Computed values

monoclinic Ga2O3 | HSEsol | calculated smallest direct gap: 4.030 eV; vs measured: smallest direct gap = 4.9 eV (β, ARPES)
delafossite YCuO2 in R-3m | DD-RSH-CAM+SOC | calculated smallest direct gap: 5.077 eV
half-Heusler MgPdSb in F-43m | r2SCAN-L | formation enthalpy: -0.59 eV/atom
TaInSe2 in P-6m2 | r2SCAN | ρ: 7.890 g/cm3 | mean nearest-neighbour (NN) spacing: 2.694 angstrom | cell length a: 3.431 angstrom | lattice constant c: 9.366 angstrom | average distance from the In site to its 2 nearest neighbors: 3.021 angstrom
Mo3WN2 in Pmm2, [001] axis strained by +2%, remaining dimensions unchanged | HSE06 (remark: without LO-TO splitting) | highest phonon wavenumber at q = 0 (without LO–TO splitting): 587 cm-1
Ca4SeTe3 in Cmmm, -1.5% [010] uniaxial strain | SevenNet-l3i5 (machine-learned potential) | cell volume per atom: 30.9 A^3/atom
AlGa3Se2S2 in Pm | r2SCAN (remark: doubtful: it includes the strain energy of another functional's geometry) | formation enthalpy: -0.79 eV/atom
InNiO2 in C2/m | r2SCAN | ρ: 7.029 g/cm3 | mean nearest-neighbour (NN) spacing: 2.028 angstrom | mean bond length at the Ni site for 6-fold coordination: 1.967 angstrom
Ga3InNAs3 in Pmm2 | MS-PBEl (remark: doubtful: it includes the strain energy of another functional's geometry) | formation enthalpy: -0.08 eV/atom
MnTe in Cmc21, +2.4% [100] uniaxial strain | MACE-MPA-0 (machine-learned potential) | highest Γ-point phonon frequency of the simulation cell: 171.3 cm-1
HfZrV10 in C2/m, +0.8% biaxial strain in the (001) plane | MACE-MPA-0 (machine-learned potential) (remark: without LO-TO splitting) | highest phonon wavenumber at q = 0 (without LO–TO splitting): 250 cm-1
TaRe in Pm-3m | vdW-DF3-opt2 | formation enthalpy: -0.41 eV/atom
YScIn2N4 in P4mm, -2% [001] uniaxial strain | TASK | calculated energy gap: 1.35 eV
Ta4TiC2N3 in P3m1 | PBEsol | lowest zone-center optical phonon frequency (negative if imaginary): 65.77 cm-1
Pt2Te2Cl3F in P1 | GAM | me*: 0.58 m_e
GaAl2As3 in Imm2, at 2 GPa | PBEsol | cell volume per atom: 22.4 A^3/atom
HgSn3Te3Se in Amm2 | r2SCAN | lowest zone-center optical phonon frequency (negative if imaginary): 31.95 cm-1
MgCu2SiSTe3 in Cm | HSE06 | formation enthalpy: -0.50 eV/atom
Zn3S2Se in Immm | r2SCAN (remark: without LO-TO splitting) | highest phonon wavenumber at q = 0 (without LO–TO splitting): 262 cm-1
TaB3 in C2/m, in the VB3 lattice | r2SCAN | mean nearest-neighbour (NN) spacing: 1.842 angstrom | average distance from the Ta site to its 12 nearest neighbors: 2.284 angstrom
SrCaNI in P-3m1 | HSE06 | calculated smallest direct gap: 3.103 eV
RbTlSiSe3 in P1 | SG4 | calculated energy gap: 1.83 eV
TiRuAl2 in Fm-3m | N12 | magnetization M: 0.10 μ_B/atom
Li2Zn3 in P-3m1 | PBEsol | cell volume per atom: 15.3 A^3/atom
GaSi5 in P-6m2 | r2SCAN | c-axis resistivity–mean free path product: 6.824 10⁻¹⁶ Ω m²
CdHg3Te4 in I-42m | r2SCAN | cell length a: 6.569 angstrom | lattice constant c: 13.14 angstrom | ρ: 7.173 g/cm3 | mean nearest-neighbour (NN) spacing: 2.842 angstrom | d_min(Te–first shell): 2.840 angstrom | d_max from Te to its first coordination shell: 2.846 angstrom
TaW2Ti in Pm | PBEsol | electrical resistivity at 300 K: 15.5 μΩ cm
ScTa5 in P-62m | PBEsol | c-axis resistivity–mean free path product: 8.999 10⁻¹⁶ Ω m²
ScZrTe in P4/nmm | r2SCAN | formation enthalpy: -0.85 eV/atom
WNi2Ag in P4/mmm | r2SCAN | ρ: 12.66 g/cm3 | mean nearest-neighbour (NN) spacing: 2.615 angstrom | cell length a: 2.696 angstrom | lattice constant c: 7.381 angstrom | average distance from the Ag site to its 12 nearest neighbors: 2.712 angstrom
InScAl3N5 in R3m | r2SCAN | static εr: 10.0
ZrPtO4 in I41md | SevenNet-l3i5+D3(BJ) (machine-learned potential) | formation enthalpy: -1.83 eV/atom